Calculated properties

When Zr at the coincidence interface of Ru(0001) with Si-terminated 3C-SiC(111) (substituting on the most compressed Ru site, one solute atom per 0.76 nm², matched at 4:3 surface cells, rotated by 30°, SiC strained by 1.4% and 1.4%) is calculated with r²SCAN (remark: not checked against measurements; an idealized interface, with no sites tried inside the SiC), the ΔE_seg (bulk Ru substitutional reference, negative = exothermic segregation) is 0.12 eV.
When F at the (11-23)[1-100] symmetric tilt grain boundary in hcp Ru (substituting for Ru 0.5 Å from the boundary plane, one solute atom per 0.83 nm²) is calculated with r²SCAN (remark: this method missed its lab check), the ΔE_seg (bulk Ru substitutional reference, negative = exothermic segregation) is -2.09 eV.
We ran r²SCAN on Pt at the coincidence interface of Ru(0001) with bcc Ta(110) (substituting on the most open Ru site, one solute atom per 0.76 nm², matched at 6:5 surface cells, rotated by 19.5°, Ta strained by 0.2% and -1.8%) (remark: not checked against measurements; an idealized interface, with no sites tried inside the Ta) and found that its ΔE_seg (bulk Ru substitutional reference, negative = exothermic segregation) is -0.40 eV.
When Ag at the Ru(0001)/N-terminated WC-type TaN(0001) coincidence interface (one solute atom per 1.01 nm², matched at 16:13 surface cells, rotated by 13.9°, TaN strained by 2.2% and 2.2%) is calculated with r²SCAN (remark: not checked against measurements; an idealized interface, with no sites tried inside the TaN), the minimum segregation energy over all sites, relative to a substitutional site in bulk Ru (negative if bound) is -1.01 eV.
We ran RPBE on Pd at the coincidence interface of Ru(0001) with Ti-terminated TiN(111) (one solute atom per 1.01 nm², matched at 16:13 surface cells, rotated by 13.9°, TiN strained by 0.3% and 0.3%) (remark: not checked against measurements; an idealized interface, with no sites tried inside the TiN) and found that its minimum segregation energy over all sites, relative to a substitutional site in bulk Ru (negative if bound) is -0.58 eV.
When Cr-segregated Ru(0001)/α-quartz SiO2(0001) coincidence interface, O-terminated (most stable interstitial site, one solute atom per 0.82 nm², matched at 13:4 surface cells, rotated by 13.9°, SiO2 strained by -0.9% and -0.9%) is calculated with r²SCAN (remark: not checked against measurements; an idealized interface, with no sites tried inside the SiO2), the ΔE_seg (bulk Ru substitutional reference, negative = exothermic segregation) is -2.11 eV.